Within optB88-vdW//rev-vdW-DF2, atomic O adsorbed on Rh(111) precovered with 1.9 (MeCp) per nm² (1.57 nm² cell) (remark: the same calculation in rev-vdW-DF2 missed its lab check on clean surfaces) is found to have a formation energy (against H2O(g) and H2(g)) of 0.16 eV.
Within r2SCAN+rVV10//rev-vdW-DF2, SiH3 on the Si-precovered (7.2 atoms nm⁻²), Si-terminated tetragonal WSi2(112) surface (1.24 nm² cell) (remark: the same calculation in rev-vdW-DF2 missed its lab check on clean surfaces; the surface itself rearranges) is found to have a formation energy (against SiH4(g) and H2(g)) of -0.83 eV.
OH adsorbed on Mo(110) with a precoverage of 3.6 PF3 nm⁻² (1.12 nm² cell) was studied in RPBE//rev-vdW-DF2 (remark: the same calculation in rev-vdW-DF2 missed its lab check on clean surfaces), where its formation energy (against H2O(g) and H2(g)) equals -1.12 eV and its change in adsorption energy from the clean surface (positive if weaker) equals -0.24 eV.
HCO adsorbed on Ru(10-15) precovered with 1.8 acac per nm² (1.69 nm² cell, acac: acetylacetonate) was studied in optB88-vdW//rev-vdW-DF2 (remark: the same calculation in rev-vdW-DF2 missed its lab check on clean surfaces), where its formation energy (against CH4(g), H2O(g) and H2(g)) equals 0.60 eV.
interstitial O near the interface of monoclinic HfO2(001) on amorphous SiO2 (5.2 Å into the amorphous SiO2 from interface 2, bonded to 1 O + 2 Si at charge +1, bonded to 2 Si at charge -2, Fermi level at the VBM of monoclinic HfO2, against O2 molecules) was studied in r2SCAN (remark: one site in one model; the defect moves or rebonds away from this site; not converged with the cell's size; not checked against measurements), where its formation energy (charge -2) equals 4.50 eV.
amorphous indium zinc oxide (In:Zn = 1:1 in atomic ratio) with interstitial oxygen (at a site where it rests at charge 0 as a peroxide ion, with O bonded to Zn at 1.99 Å, In at 2.13 Å, Zn at 2.46 Å, and O bonded to Zn at 1.94 Å, In at 2.42 Å, Fermi level at the conduction band minimum, against ½O2) was studied in r2SCAN (remark: a learned potential made the glass; not checked against measurements, and a related check on crystals missed; a single hole may be bound too weakly; one site in one model; a lower form of another sort isn't counted), where its formation energy (charge -1) equals 0.23 eV.
Within optB88-vdW//rev-vdW-DF2, Al(EtCp)I adsorbed on Al-terminated Ni2Al3(10-11) (remark: the same calculation in rev-vdW-DF2 missed its lab check; some starts fell apart, so it may be short-lived) is found to have a formation energy (against Al(s), CH4(g), HI(g) and H2(g)) of 3.77 eV.
Within HSE06, a vacant O site near the interface of the Hf0.5Zr0.5O2/SiO2 stack on the (001) face of Si (1.3 Å into the amorphous SiO2 from interface 4, the lower (001) face of Si against SiO2, at a site bonded to 2 Si, Fermi level at the VBM of Si, against O2 molecules) (remark: one site in one model; not checked against measurements) is found to have a formation energy (charge +2) of 6.33 eV, a formation energy (charge +1) of 6.54 eV and a formation energy (charge 0) of 5.60 eV.
oxygen vacancy (V_O) close to the interface between amorphous La2O3 and amorphous HfO2 (0.5 Å into the amorphous HfO2 from interface 1, at a site bonded to 2 Hf + 2 La, Fermi level at the VBM of amorphous La2O3, against O2 molecules) was studied in HISS (remark: one site in one model; not checked against measurements), where its formation energy (charge +1) equals 2.41 eV, its formation energy (charge 0) equals 6.58 eV, its formation energy (charge -1) equals 11.48 eV and its formation energy (charge -2) equals 16.48 eV.
N on Si's site near the interface of pseudomorphic Si0.75Ge0.25 on Si(001) (3.7 Å into the Si from interface 1, at a site bonded to 4 Si, Fermi level at the VBM of Si0.75Ge0.25, against N2 molecules and Si) was studied in r2SCAN (remark: one site in one model; not checked against measurements), where its formation energy (charge +1) equals 1.54 eV, its formation energy (charge 0) equals 1.44 eV and its formation energy (charge -1) equals 1.85 eV.
Ir(cod)Cp adsorbed on Ir(111) precovered with 5.6 NH per nm² (1.61 nm² cell, cod: 1,5-cyclooctadiene) was studied in optB88-vdW//rev-vdW-DF2 (remark: the same calculation in rev-vdW-DF2 missed its lab check on clean surfaces; the layer has a lower arrangement that the search missed; the search may have missed a lower arrangement of the layer), where its formation energy (against Ir(cod)Cp(g)) equals -1.23 eV.
Within HISS, a near-interface O_i at the Al0.25Ga0.75N(0001)/Al2O3 interface (0.9 Å into the amorphous Al2O3 from interface 1, the Ga face, (0001), of Al0.25Ga0.75N against Al2O3, bonded to 3 Al at charge +1, bonded to 3 Al at charge -2, Fermi level at the VBM of Al0.25Ga0.75N, against O2 molecules) (remark: one site in one model; the defect moves or rebonds away from this site; its depth differs with its charge; not checked against measurements) is found to have a formation energy (charge +1) of -0.64 eV.
SiH3 adsorbed on Si-terminated tetragonal MoSi2(112) precovered with 6.5 I per nm² (1.24 nm² cell) was studied in rev-vdW-DF2 (remark: this method missed its lab check on clean surfaces; the surface itself rearranges; the layer has a lower arrangement that the search missed), where its formation energy (against SiH4(g) and H2(g)) equals 0.05 eV and its change in adsorption energy from the clean surface (positive if weaker) equals 0.83 eV.
zinc substituting for hafnium near the interface of amorphous HfO2 on amorphous InGaZn4O7 (1.9 Å into the amorphous HfO2 from interface 2, at a site bonded to 8 O, Fermi level at the VBM of amorphous InGaZn4O7, against hcp Zn and hcp Hf) was studied in r2SCAN (remark: one site in one model; a charge may be bound only by the small cell; not checked against measurements), where its formation energy (charge -1) equals 10.17 eV.
interstitial Cl in amorphous In-Ga-Zn oxide (In:Ga:Zn = 2:1:2) (at a site where it rests at charge -1 as a chloride ion, with Cl bonded to Zn at 2.57 Å, Ga at 2.60 Å, Zn at 2.63 Å, In at 2.66 Å, In at 2.98 Å, Fermi level at the conduction band minimum, against ½Cl2) was studied in HSE06 (remark: a learned potential made the glass; not checked against measurements; one site in one model), where its formation energy (charge -1) equals -0.39 eV.
Within HISS, tin substituting for gallium near the interface of amorphous Al2O3 on amorphous InGaZnO4 (2.5 Å into the amorphous InGaZnO4 from interface 2, at a site bonded to 4 O, Fermi level at the VBM of amorphous InGaZnO4, against grey Sn and α-Ga) (remark: one site in one model; not converged with the cell's size; a hybrid's energy for a metal is a doubtful reference; not checked against measurements) is found to have a formation energy (charge +1) of -1.10 eV.
P on the Si site near the interface of Si4O5N2 on Si(001) (1.6 Å into the amorphous Si4O5N2 from interface 2, at a site bonded to 1 N + 3 O, Fermi level at the VBM of Si, against black P and Si) was studied in HISS (remark: one site in one model; not checked against measurements), where its formation energy (charge +1) equals 2.12 eV.
Within r2SCAN, interstitial O atom in the vicinity of the a-Al2O3/a-In3GaZn2O8 interface (3.4 Å into the amorphous In3GaZn2O8 from interface 2, bonded to 1 In + 1 O + 1 Zn at charge 0, bonded to 1 In + 2 Zn at charge -2, Fermi level at the VBM of amorphous In3GaZn2O8, against O2 molecules) (remark: one site in one model; not checked against measurements) is found to have a formation energy (charge 0) of 0.55 eV and a formation energy (charge -1) of 1.48 eV.
Within RPBE//rev-vdW-DF2, SiH3SiH2/IrSi(011) (b < a < c setting, Si-terminated) with 5.1 F/nm² preadsorbed (1.57 nm² cell) (remark: the same calculation in rev-vdW-DF2 missed its lab check on clean surfaces; a bond is so stretched that an adsorbate may be little more than its pieces) is found to have a formation energy (against SiH4(g) and H2(g)) of -0.71 eV.
one N atom replacing one O atom in amorphous In-Zn oxide (In:Zn atomic ratio 5:1) (at an O site originally bonded to In at 2.05 Å, In at 2.09 Å, In at 2.09 Å, Fermi level at the conduction band minimum, against ½N2 and ½O2) was studied in HSE06 (relaxed in HSE06) (remark: a learned potential made the glass; not checked against measurements, and a related check on crystals missed; one site in one model; may include the glass's own relaxation; includes a lasting rearrangement of the glass), where its formation energy (charge +1) equals 4.55 eV and its formation energy (charge -1) equals 3.82 eV.
a near-interface H_i at the GaN(1-100)/SiO2 interface (1.3 Å into the GaN from interface 2, bonded to 1 N at charge +1, bonded to 3 Ga at charge -1, Fermi level at the VBM of GaN, against H2 molecules) was studied in HISS (remark: one site in one model; the H stays a proton, with its electrons on the stack's own atoms; not checked against measurements), where its formation energy (charge 0) equals 2.09 eV.
Within rev-vdW-DF2, Al(N(CH3)2)2Cp adsorbed on Al-terminated NiAl(100) (remark: this method missed its lab check; an adsorbate's ring lies on the surface, and has nearly left its metal) is found to have a formation energy (against Al(N(CH3)2)2Cp(g)) of -4.31 eV and a formation energy (against Al(s), CH4(g), NH3(g) and H2(g)) of 4.92 eV.
SiBrCl2(ads) on HfSi(210) (Si-term., b < c < a) was studied in r2SCAN+rVV10//rev-vdW-DF2 (remark: the same calculation in rev-vdW-DF2 missed its lab check; some starts fell apart, so it may be short-lived), where its formation energy (against HCl(g), SiH4(g), HBr(g) and H2(g)) equals -4.41 eV.
Within RPBE//rev-vdW-DF2, Al(C2H5)(acac) adsorbed on Al/Cu-terminated θ-CuAl2(101) (acac: acetylacetonate) (remark: the same calculation in rev-vdW-DF2 missed its lab check) is found to have a formation energy (against Al(s), CH4(g), H2O(g) and H2(g)) of 6.30 eV.